Relaxed structures from a DFT study of Al on Si's site next to Cl on C's site in SiC (P63mc)

They can include metastable forms and reference structures, such as a clean host or a free molecule. Learned potentials proposed many of the starting structures, and made any amorphous part.

A periodic cell (AlC199ClSi199, charge +2), relaxed in HSE06:
400
Lattice="15.3638 0 0 -7.6819 13.3055 0 0 0 20.1123" pbc="T T T"
Si -0.001 0 0.004
Si 3.073 0 0.005
Si 6.146 0 0.004
Si 9.22 0 0.002
Si 12.289 0 0.002
Si -1.538 2.663 0.004
Si 1.536 2.662 0.004
Si 4.609 2.662 0.004
Si 7.683 2.663 0.004
Si 10.754 2.662 0.003
Si -3.073 5.322 0.003
Si -0.001 5.324 0.002
Si 3.073 5.325 0.001
Si 6.146 5.324 0.002
Si 9.218 5.322 0.003
Si -4.609 7.982 0.004
Si -1.536 7.983 0.002
Si 1.537 7.984 0.001
Si 4.608 7.984 0.001
Si 7.681 7.983 0.002
Si -6.147 10.645 0.004
Si -3.072 10.645 0.004
Si 0.002 10.643 0.001
Si 3.073 10.644 0.001
Si 6.143 10.643 0.001
C 0.001 0 1.887
C 3.073 0 1.887
C 6.144 0 1.887
C 9.219 0.001 1.884
C 12.29 0.001 1.884
C -1.538 2.662 1.886
C 1.537 2.661 1.887
C 4.608 2.661 1.887
C 7.683 2.662 1.886
C 10.754 2.662 1.886
C -3.073 5.323 1.886
C -0.001 5.323 1.884
C 3.073 5.324 1.883
C 6.146 5.323 1.884
C 9.218 5.323 1.886
C -4.609 7.983 1.886
C -1.537 7.983 1.884
C 1.536 7.984 1.884
C 4.609 7.984 1.884
C 7.682 7.983 1.884
C -6.146 10.646 1.887
C -3.073 10.646 1.887
C 0.001 10.644 1.883
C 3.073 10.645 1.884
C 6.144 10.644 1.883
Si -0.002 1.776 2.512
Si 3.073 1.772 2.517
Si 6.147 1.776 2.512
Si 9.219 1.775 2.514
Si 12.29 1.775 2.514
Si -1.537 4.436 2.514
Si 1.536 4.439 2.509
Si 4.609 4.439 2.509
Si 7.682 4.436 2.514
Si 10.754 4.436 2.514
Si -3.073 7.096 2.514
Si 0 7.097 2.512
Si 3.073 7.098 2.512
Si 6.145 7.097 2.512
Si 9.218 7.096 2.514
Si -4.609 9.756 2.512
Si -1.534 9.756 2.509
Si 1.537 9.757 2.512
Si 4.608 9.757 2.512
Si 7.679 9.756 2.509
Si -6.144 12.42 2.517
Si -3.075 12.42 2.517
Si 0.002 12.417 2.509
Si 3.073 12.418 2.512
Si 6.143 12.417 2.51
C -0.002 1.775 4.402
C 3.073 1.772 4.414
C 6.147 1.775 4.402
C 9.218 1.774 4.405
C 12.29 1.774 4.405
C -1.537 4.436 4.405
C 1.536 4.44 4.398
C 4.609 4.44 4.398
C 7.682 4.436 4.405
C 10.754 4.436 4.406
C -3.073 7.096 4.405
C 0.001 7.097 4.403
C 3.073 7.098 4.403
C 6.144 7.097 4.403
C 9.218 7.096 4.405
C -4.609 9.756 4.402
C -1.532 9.756 4.398
C 1.537 9.757 4.403
C 4.608 9.757 4.403
C 7.677 9.756 4.398
C -6.143 12.42 4.414
C -3.075 12.42 4.414
C 0.004 12.416 4.398
C 3.073 12.418 4.403
C 6.141 12.416 4.398
Si 3.073 0 5.044
Si 6.154 -0.001 5.012
Si 9.22 0 5.021
Si 12.289 0 5.021
Si 15.355 -0.001 5.012
Si -1.538 2.663 5.023
Si 1.533 2.67 5.012
Si 4.612 2.67 5.012
Si 7.683 2.663 5.023
Si 10.754 2.662 5.024
Si -3.073 5.322 5.024
Si -0.001 5.325 5.021
Si 3.073 5.326 5.019
Si 6.146 5.325 5.021
Si 9.218 5.322 5.024
Si -4.609 7.982 5.023
Si -1.535 7.982 5.021
Si 1.537 7.984 5.022
Si 4.608 7.984 5.022
Si 7.68 7.982 5.021
Si -3.067 10.638 5.012
Si 0.003 10.643 5.019
Si 3.073 10.644 5.022
Si 6.142 10.643 5.019
Si 9.212 10.638 5.012
C -1.538 2.662 6.913
C 1.531 2.68 6.894
C 4.614 2.68 6.894
C 7.683 2.662 6.913
C 10.754 2.662 6.912
C -3.073 5.323 6.912
C -0.001 5.327 6.909
C 3.073 5.326 6.909
C 6.146 5.327 6.909
C 9.218 5.323 6.912
C -4.609 7.982 6.913
C -1.533 7.981 6.909
C 1.537 7.984 6.911
C 4.608 7.984 6.911
C 7.678 7.981 6.909
C -3.059 10.631 6.894
C 0.003 10.643 6.909
C 3.073 10.644 6.911
C 6.142 10.643 6.909
C 9.204 10.631 6.894
C -1.518 13.301 6.894
C 1.54 13.304 6.909
C 4.605 13.304 6.909
C 7.663 13.301 6.894
C 3.073 0 6.976
Si 1.476 0.922 7.507
Si 4.669 0.922 7.507
Si 7.695 0.888 7.535
Si 10.754 0.888 7.535
Si 13.814 0.888 7.535
Si 9.22 3.55 7.538
Si 12.289 3.55 7.538
Si -0.007 3.559 7.535
Si 3.073 3.555 7.526
Si 6.152 3.559 7.535
Si -1.537 6.209 7.535
Si 1.536 6.212 7.535
Si 4.609 6.212 7.535
Si 7.682 6.209 7.535
Si 10.754 6.208 7.538
Si -3.067 8.859 7.535
Si 0.002 8.869 7.535
Si 3.073 8.871 7.537
Si 6.143 8.869 7.535
Si 9.212 8.859 7.535
Si -4.609 11.462 7.507
Si -1.531 11.529 7.526
Si 1.539 11.531 7.535
Si 4.606 11.531 7.535
Si 7.676 11.529 7.526
C 7.705 0.886 9.433
C 10.754 0.889 9.43
C 13.804 0.886 9.433
C 1.424 0.952 9.385
C 4.722 0.953 9.385
C 9.22 3.549 9.434
C 12.289 3.549 9.434
C -0.011 3.569 9.433
C 3.073 3.551 9.426
C 6.156 3.569 9.433
C -1.538 6.209 9.43
C 1.536 6.212 9.432
C 4.609 6.212 9.432
C 7.683 6.209 9.43
C 10.754 6.208 9.434
C -3.061 8.851 9.433
C 0.001 8.869 9.432
C 3.073 8.871 9.432
C 6.144 8.869 9.432
C 9.206 8.851 9.433
C -4.609 11.402 9.385
C -1.534 11.53 9.426
C 1.538 11.531 9.432
C 4.607 11.531 9.432
C 7.679 11.53 9.426
Al 3.073 0 9.481
Si 6.168 0.004 10.021
Si 9.23 0 10.046
Si 12.279 0 10.046
Si 15.34 0.004 10.021
Si 1.522 2.68 10.021
Si 4.623 2.68 10.021
Si 7.686 2.664 10.047
Si 13.823 2.664 10.047
Si -0.006 5.333 10.046
Si 3.073 5.329 10.044
Si 6.151 5.333 10.046
Si -1.53 7.973 10.045
Si 1.538 7.985 10.05
Si 4.607 7.985 10.05
Si 7.675 7.973 10.045
Si 10.754 7.979 10.047
Si -3.064 10.623 10.021
Si 0.005 10.642 10.044
Si 3.073 10.642 10.05
Si 6.14 10.642 10.044
Si 9.209 10.623 10.021
Si 10.754 2.662 10.05
Si -3.074 5.322 10.05
Si 9.219 5.322 10.05
Cl 3.073 0.001 11.882
C 6.175 0.005 11.935
C 9.232 0.005 11.937
C 12.277 0.005 11.937
C 15.334 0.005 11.935
C -1.535 2.661 11.941
C 1.518 2.685 11.935
C 4.627 2.685 11.935
C 7.68 2.661 11.941
C 10.754 2.664 11.94
C -0.011 5.332 11.937
C 3.073 5.327 11.94
C 6.156 5.332 11.937
C 9.22 5.322 11.94
C 12.289 5.322 11.939
C -4.609 7.985 11.941
C -1.534 7.969 11.937
C 1.536 7.983 11.94
C 4.609 7.983 11.94
C 7.679 7.97 11.937
C -3.062 10.617 11.935
C 0.004 10.643 11.94
C 3.073 10.645 11.94
C 6.141 10.642 11.94
C 9.207 10.617 11.935
Si -0.016 1.784 12.59
Si 6.162 1.784 12.59
Si 9.224 1.779 12.572
Si 12.285 1.778 12.572
Si -1.543 4.438 12.572
Si 7.688 4.438 12.572
Si 10.754 4.436 12.57
Si 1.515 4.484 12.573
Si 4.63 4.484 12.573
Si -3.074 7.09 12.572
Si 0.002 7.098 12.573
Si 3.073 7.106 12.571
Si 6.143 7.098 12.573
Si 9.219 7.09 12.572
Si -4.609 9.739 12.59
Si -1.505 9.716 12.573
Si 7.65 9.716 12.573
Si 1.544 9.753 12.571
Si 4.601 9.753 12.571
Si 0.052 12.413 12.573
Si 3.073 12.416 12.573
Si 6.093 12.413 12.573
Si 3.073 2.125 12.683
Si -6.45 12.243 12.683
Si -2.769 12.244 12.683
C -0.001 1.775 14.473
C 3.073 1.795 14.479
C 6.146 1.775 14.473
C 9.219 1.774 14.463
C 12.29 1.774 14.463
C -1.537 4.436 14.463
C 1.534 4.441 14.464
C 4.611 4.441 14.463
C 7.682 4.436 14.463
C 10.754 4.436 14.462
C -3.073 7.096 14.463
C 0.001 7.097 14.463
C 3.073 7.098 14.462
C 6.145 7.097 14.463
C 9.218 7.096 14.463
C -4.609 9.757 14.473
C -1.533 9.753 14.464
C 1.537 9.757 14.462
C 4.608 9.757 14.462
C 7.678 9.753 14.464
C -6.164 12.409 14.479
C -3.055 12.409 14.479
C 0.005 12.418 14.463
C 3.073 12.418 14.463
C 6.14 12.418 14.464
Si 3.073 0 15.081
Si 6.174 0.012 15.115
Si 9.226 0.004 15.092
Si 12.283 0.004 15.092
Si 15.334 0.012 15.115
Si 1.511 2.681 15.115
Si 4.634 2.681 15.115
Si 7.693 2.668 15.093
Si 10.754 2.664 15.088
Si 13.816 2.668 15.093
Si -0.007 5.328 15.092
Si 3.073 5.331 15.092
Si 6.152 5.328 15.092
Si 9.22 5.321 15.088
Si 12.289 5.321 15.088
Si -1.535 7.975 15.092
Si 1.537 7.984 15.089
Si 4.608 7.984 15.089
Si 7.68 7.975 15.092
Si 10.754 7.971 15.093
Si -3.068 10.614 15.115
Si 0.007 10.64 15.093
Si 3.073 10.644 15.089
Si 6.138 10.64 15.093
Si 9.213 10.614 15.115
C 3.073 0 16.952
C 6.148 0 16.981
C 9.219 0.001 16.972
C 12.29 0.001 16.972
C 15.361 0 16.981
C -1.538 2.662 16.973
C 1.535 2.664 16.981
C 4.61 2.664 16.981
C 7.683 2.662 16.973
C 10.754 2.662 16.971
C -3.073 5.323 16.971
C -0.001 5.323 16.972
C 3.073 5.323 16.971
C 6.146 5.323 16.972
C 9.218 5.322 16.971
C -4.609 7.983 16.973
C -1.537 7.983 16.972
C 1.536 7.984 16.97
C 4.609 7.984 16.97
C 7.682 7.983 16.972
C -3.071 10.642 16.981
C 0 10.644 16.971
C 3.073 10.645 16.97
C 6.145 10.644 16.971
C 9.216 10.643 16.981
Si 1.534 0.889 17.606
Si 4.611 0.889 17.606
Si 7.688 0.891 17.61
Si 10.754 0.889 17.604
Si 13.82 0.891 17.61
Si -0.006 3.553 17.61
Si 3.073 3.555 17.61
Si 6.151 3.553 17.61
Si 9.221 3.55 17.604
Si 12.288 3.55 17.604
Si -1.538 6.209 17.604
Si 1.535 6.212 17.604
Si 4.61 6.212 17.604
Si 7.683 6.209 17.604
Si 10.754 6.207 17.604
Si -3.072 8.863 17.61
Si 0.001 8.869 17.604
Si 3.073 8.871 17.602
Si 6.144 8.869 17.604
Si 9.217 8.863 17.61
Si -4.609 11.529 17.606
Si -1.531 11.529 17.61
Si 1.538 11.532 17.604
Si 4.607 11.532 17.604
Si 7.676 11.529 17.61
C 1.538 0.886 19.49
C 4.607 0.886 19.49
C 7.682 0.888 19.494
C 10.754 0.888 19.491
C 13.827 0.888 19.494
C -0.001 3.548 19.494
C 3.073 3.549 19.493
C 6.146 3.548 19.494
C 9.218 3.549 19.492
C 12.29 3.549 19.492
C -1.537 6.209 19.491
C 1.536 6.21 19.49
C 4.609 6.21 19.49
C 7.682 6.209 19.491
C 10.754 6.209 19.492
C -3.073 8.871 19.494
C 0 8.87 19.49
C 3.073 8.871 19.49
C 6.145 8.87 19.49
C 9.218 8.871 19.494
C -4.609 11.534 19.49
C -1.536 11.531 19.493
C 1.536 11.532 19.49
C 4.609 11.532 19.49
C 7.681 11.532 19.493

A periodic cell (AlC199ClSi199, charge +1, net moment 1 μB), relaxed in HSE06:
400
Lattice="15.3638 0 0 -7.6819 13.3055 0 0 0 20.1123" pbc="T T T"
Si 0 -0.001 -0.001
Si -3.073 5.323 -0.002
Si 3.073 5.323 -0.002
Si 6.146 5.323 -0.001
Si 9.218 5.323 -0.001
Si -4.61 7.984 -0.001
Si 4.61 7.984 -0.001
Si 7.682 7.984 0
Si -6.146 10.644 -0.001
Si 6.146 10.644 -0.001
C 0 -0.001 1.884
C 6.145 0 1.882
C 9.218 0 1.882
C 1.538 2.66 1.883
C 4.613 2.663 1.878
C 7.682 2.662 1.882
C 10.751 2.663 1.878
C 13.825 2.66 1.883
C -3.074 5.323 1.884
C 0 5.325 1.883
C 3.073 5.323 1.884
C 6.146 5.323 1.884
C 9.218 5.323 1.884
C -4.61 7.984 1.885
C -1.54 7.986 1.878
C 1.539 7.986 1.878
C 4.609 7.984 1.885
C 7.682 7.983 1.885
C -6.146 10.644 1.885
C -3.074 10.644 1.883
C 0 10.645 1.882
C 3.073 10.644 1.883
C 6.146 10.644 1.885
C -4.609 13.302 1.879
C 4.608 13.302 1.879
Si 0 1.773 2.509
Si 3.081 1.77 2.497
Si 6.147 1.774 2.508
Si 9.216 1.774 2.508
Si 12.283 1.77 2.497
Si -1.537 4.436 2.509
Si 1.537 4.436 2.509
Si 4.61 4.435 2.51
Si 7.682 4.436 2.511
Si 10.753 4.435 2.51
Si -3.073 7.097 2.511
Si 0 7.106 2.498
Si 3.073 7.097 2.511
Si 6.145 7.097 2.513
Si 9.218 7.097 2.513
Si -4.609 9.757 2.512
Si -1.537 9.759 2.508
Si 1.537 9.759 2.508
Si 4.609 9.757 2.512
Si 7.682 9.757 2.513
Si -6.145 12.418 2.511
Si -3.072 12.417 2.508
Si 0 12.419 2.508
Si 3.071 12.417 2.508
Si 6.145 12.418 2.511
C 0 1.774 4.404
C 3.093 1.762 4.38
C 6.15 1.772 4.4
C 9.214 1.772 4.4
C 12.27 1.762 4.38
C -1.536 4.435 4.403
C 1.536 4.435 4.403
C 4.61 4.434 4.403
C 7.682 4.435 4.404
C 10.753 4.434 4.403
C -3.073 7.097 4.405
C 0 7.12 4.38
C 3.072 7.097 4.405
C 6.145 7.096 4.405
C 9.218 7.096 4.405
C -4.609 9.757 4.405
C -1.537 9.762 4.399
C 1.537 9.762 4.399
C 4.609 9.757 4.405
C 7.682 9.757 4.406
C -6.145 12.418 4.406
C -3.069 12.416 4.4
C 0 12.42 4.4
C 3.069 12.416 4.4
C 6.144 12.418 4.406
Si 0 -0.001 5.023
Si 6.147 -0.001 5.02
Si 9.216 -0.001 5.02
Si 1.568 2.643 4.994
Si 13.795 2.643 4.994
Si 4.618 2.658 5.017
Si 7.682 2.661 5.021
Si 10.745 2.658 5.017
Si 3.074 5.322 5.021
Si 6.146 5.323 5.023
Si 9.217 5.323 5.023
Si 12.289 5.322 5.021
Si 0 5.361 4.997
Si -4.609 7.984 5.025
Si -1.538 7.993 5.02
Si 1.538 7.993 5.02
Si 4.609 7.984 5.025
Si 7.682 7.983 5.025
Si -6.146 10.643 5.024
Si -3.072 10.644 5.022
Si 0 10.648 5.019
Si 3.071 10.644 5.022
Si 6.145 10.643 5.024
Si -4.602 13.299 5.018
Si 4.601 13.299 5.018
C 0 0 6.92
C 1.631 2.605 6.869
C 13.732 2.605 6.869
C 4.631 2.658 6.909
C 7.682 2.66 6.909
C 10.733 2.658 6.909
C 3.074 5.32 6.914
C 6.146 5.323 6.912
C 9.217 5.323 6.912
C 12.29 5.32 6.914
C 0 5.432 6.869
C -4.61 7.984 6.914
C -1.545 8.003 6.908
C 1.544 8.003 6.908
C 4.609 7.984 6.914
C 7.682 7.983 6.912
C -6.146 10.643 6.913
C -3.071 10.645 6.909
C 3.071 10.645 6.909
C 6.145 10.643 6.913
C 0 10.651 6.905
C -4.596 13.287 6.909
C -1.533 13.304 6.909
C 1.532 13.304 6.909
C 4.595 13.287 6.909
Al 0 3.549 7.173
Si 1.558 0.876 7.513
Si 4.617 0.882 7.532
Si 7.682 0.887 7.536
Si 10.746 0.882 7.532
Si 13.805 0.876 7.513
Si 3.091 3.535 7.512
Si 6.155 3.549 7.533
Si 9.209 3.549 7.533
Si 12.272 3.535 7.512
Si -1.537 6.23 7.517
Si 1.537 6.23 7.517
Si 4.61 6.21 7.538
Si 7.682 6.211 7.539
Si 10.753 6.21 7.538
Si -3.076 8.878 7.539
Si 0 8.882 7.532
Si 3.075 8.878 7.539
Si 6.146 8.868 7.54
Si 9.217 8.868 7.54
Si -4.604 11.522 7.534
Si -1.536 11.531 7.537
Si 1.535 11.531 7.537
Si 4.603 11.522 7.534
Si 7.682 11.527 7.538
C 1.551 0.854 9.429
C 4.615 0.884 9.433
C 7.682 0.888 9.432
C 10.749 0.884 9.432
C 13.812 0.854 9.429
C 3.1 3.547 9.429
C 12.263 3.547 9.429
C 6.157 3.553 9.43
C 9.207 3.553 9.43
C -1.58 6.236 9.415
C 1.58 6.236 9.415
C 4.612 6.208 9.433
C 7.682 6.211 9.433
C 10.751 6.208 9.433
C -3.082 8.884 9.434
C 0 8.891 9.424
C 3.081 8.884 9.434
C 6.147 8.868 9.433
C 9.216 8.868 9.433
C -4.607 11.518 9.43
C -1.538 11.534 9.432
C 1.537 11.534 9.432
C 4.607 11.518 9.43
C 7.682 11.528 9.433
Cl 0 3.552 9.473
Si 4.655 2.653 10.059
Si 7.682 2.659 10.057
Si 10.708 2.653 10.059
Si 3.084 5.333 10.063
Si 6.15 5.327 10.056
Si 9.214 5.327 10.056
Si 12.279 5.333 10.063
Si -4.61 7.987 10.056
Si -1.54 8.02 10.067
Si 1.54 8.02 10.067
Si 4.609 7.987 10.056
Si 7.682 7.982 10.055
Si -3.07 10.644 10.057
Si 3.07 10.644 10.057
Si 6.145 10.636 10.056
Si 9.219 10.636 10.056
Si 0 10.654 10.055
Si -4.577 13.265 10.059
Si -1.529 13.301 10.057
Si 1.529 13.301 10.057
Si 4.577 13.265 10.059
Si 7.682 13.284 10.065
Si 1.832 2.485 10.174
Si 13.531 2.485 10.174
Si 0 5.899 10.264
C 6.147 0 11.943
C 9.216 0 11.943
C 4.616 2.659 11.945
C 7.682 2.662 11.942
C 10.747 2.659 11.945
C -3.074 5.324 11.943
C 3.074 5.324 11.943
C 6.146 5.322 11.941
C 9.217 5.322 11.941
C 4.612 7.983 11.941
C 7.682 7.983 11.941
C 10.752 7.983 11.941
C -6.145 10.643 11.941
C -3.074 10.648 11.943
C 0 10.646 11.943
C 3.073 10.648 11.943
C 6.145 10.643 11.941
C -4.604 13.3 11.945
C 4.603 13.3 11.945
C 7.682 13.3 11.943
C 1.552 2.649 11.968
C 13.811 2.649 11.968
C 0 5.319 11.999
C -1.552 7.999 11.956
C 1.551 7.999 11.956
Si 0 1.753 12.584
Si 3.107 1.754 12.607
Si 6.154 1.771 12.578
Si 9.21 1.771 12.578
Si 12.256 1.754 12.607
Si -1.549 4.443 12.586
Si 1.549 4.443 12.586
Si 4.615 4.437 12.576
Si 7.682 4.436 12.574
Si 10.748 4.437 12.576
Si -3.078 7.107 12.579
Si 0 7.134 12.585
Si 3.078 7.107 12.579
Si 6.147 7.097 12.572
Si 9.217 7.097 12.572
Si -4.608 9.756 12.573
Si -1.541 9.766 12.581
Si 1.54 9.766 12.581
Si 4.607 9.756 12.573
Si 7.682 9.755 12.573
Si -6.141 12.409 12.577
Si -3.065 12.413 12.578
Si 0 12.417 12.575
Si 3.065 12.413 12.578
Si 6.141 12.409 12.577
C 0 1.775 14.462
C 3.077 1.771 14.478
C 6.147 1.774 14.466
C 9.217 1.774 14.466
C 12.286 1.771 14.478
C -1.539 4.434 14.466
C 1.539 4.434 14.466
C 4.61 4.435 14.464
C 7.682 4.435 14.463
C 10.754 4.435 14.464
C -3.073 7.096 14.467
C 0 7.108 14.475
C 3.073 7.096 14.467
C 6.145 7.097 14.462
C 9.218 7.097 14.462
C -4.609 9.758 14.463
C -1.537 9.762 14.469
C 1.536 9.762 14.469
C 4.608 9.758 14.463
C 7.682 9.757 14.462
C -6.145 12.419 14.464
C -3.072 12.419 14.466
C 0 12.42 14.465
C 3.072 12.419 14.466
C 6.145 12.419 14.464
Si 6.147 0 15.089
Si 9.216 0 15.089
Si -1.538 2.662 15.093
Si 1.537 2.662 15.093
Si 4.616 2.664 15.094
Si 7.682 2.663 15.088
Si 10.748 2.664 15.094
Si 0 5.33 15.087
Si 3.076 5.325 15.091
Si 6.147 5.324 15.086
Si 9.216 5.324 15.086
Si 12.287 5.325 15.091
Si -4.611 7.984 15.087
Si -1.538 7.989 15.092
Si 1.538 7.989 15.092
Si 4.61 7.984 15.087
Si 7.682 7.983 15.086
Si -3.073 10.644 15.089
Si 0 10.647 15.091
Si 3.073 10.644 15.089
Si 6.145 10.641 15.087
Si 9.218 10.641 15.087
Si -4.607 13.299 15.094
Si 4.607 13.299 15.094
Si 7.682 13.302 15.089
C 0 0 16.97
C 3.072 -0.001 16.974
C 6.145 0 16.971
C 9.218 0 16.971
C 12.291 -0.001 16.974
C -1.536 2.661 16.971
C 1.536 2.661 16.971
C 4.61 2.662 16.973
C 7.682 2.662 16.971
C 10.753 2.662 16.973
C -3.074 5.322 16.972
C 0 5.323 16.969
C 3.073 5.322 16.972
C 6.145 5.323 16.97
C 9.218 5.323 16.97
C -4.61 7.984 16.97
C -1.538 7.985 16.974
C 1.538 7.985 16.974
C 4.61 7.984 16.97
C 7.682 7.984 16.97
C -6.146 10.644 16.97
C -3.074 10.645 16.971
C 0 10.646 16.973
C 3.073 10.645 16.971
C 6.146 10.644 16.97
Si 1.536 0.886 17.601
Si 4.61 0.887 17.601
Si 7.682 0.888 17.6
Si 10.753 0.887 17.601
Si 13.827 0.886 17.601
Si 0 3.55 17.601
Si 3.073 3.549 17.601
Si 12.29 3.549 17.601
Si 6.147 3.55 17.601
Si 9.216 3.55 17.601
Si -1.537 6.211 17.6
Si 1.537 6.211 17.6
Si 4.61 6.211 17.601
Si 7.682 6.21 17.6
Si 10.753 6.211 17.601
Si -3.075 8.871 17.601
Si 0 8.872 17.601
Si 3.074 8.871 17.601
Si 6.146 8.87 17.6
Si 9.217 8.87 17.6
Si -4.61 11.529 17.601
Si -1.537 11.532 17.601
Si 1.536 11.532 17.601
Si 4.609 11.529 17.601
Si 7.682 11.53 17.6
C 1.536 0.887 19.49
C 4.609 0.887 19.489
C 7.682 0.888 19.489
C 10.754 0.887 19.489
C 13.828 0.887 19.49
C 0 3.549 19.49
C 3.072 3.548 19.49
C 6.146 3.55 19.489
C 9.217 3.55 19.489
C 12.291 3.548 19.49
C -1.537 6.21 19.489
C 1.536 6.21 19.489
C 4.609 6.21 19.49
C 7.682 6.21 19.49
C 10.754 6.21 19.49
C -3.075 8.871 19.489
C 0 8.871 19.49
C 3.074 8.871 19.489
C 6.146 8.871 19.491
C 9.217 8.871 19.491
C -4.61 11.53 19.489
C -1.537 11.532 19.49
C 1.537 11.532 19.49
C 4.61 11.53 19.489
C 7.682 11.531 19.49
Si 6.145 0 20.11
Si 9.218 0 20.11
Si -1.537 2.661 20.11
Si 1.536 2.661 20.11
Si 4.611 2.662 20.107
Si 7.682 2.662 20.11
Si 10.752 2.662 20.107
Si 0 5.323 20.11
Si -1.538 7.985 20.107
Si 1.538 7.985 20.107
Si -3.074 10.644 20.11
Si 0 10.645 20.11
Si 3.073 10.644 20.11
Si -4.609 13.303 20.108
Si 4.609 13.303 20.108
